Calculated properties

According to HSE06, an interface-near V_Ge in pseudomorphically strained Ge on Si(001) (8.0 Å into the Ge from interface 1, Ge coordination 4) (remark: one site in one model; this method missed its lab check) has a vertical level above valence band of Ge (charge 0 to -1) of 0.18 eV, a relaxation energy after the vertical transition (charge 0 to -1) of 0.11 eV, a vertical level above valence band of Ge (charge -1 to 0) of -0.02 eV, a relaxation energy after the vertical transition (charge -1 to 0) of 0.10 eV and a mass-weighted displacement ΔQ between the charge states (0/-1) of 3.0 amu^½ Å.
According to HSE06, a germanium vacancy close to the Ge(001)/HfO2 interface (7.5 Å inside the Ge from Ge/HfO2 interface 1 (top (001) face of Ge), site with 4 bonds to Ge) (remark: one site in one model; one charge is only metastable; not converged with the cell's size; this method missed its lab check) has a vertical level above valence band of Ge (charge -2 to -3) of 0.81 eV, a relaxation energy after the vertical transition (charge -2 to -3) of 0.11 eV, a vertical level above valence band of Ge (charge -3 to -2) of 0.58 eV, a relaxation energy after the vertical transition (charge -3 to -2) of 0.11 eV and a mass-weighted displacement ΔQ between the charge states (-2/-3) of 2.3 amu^½ Å.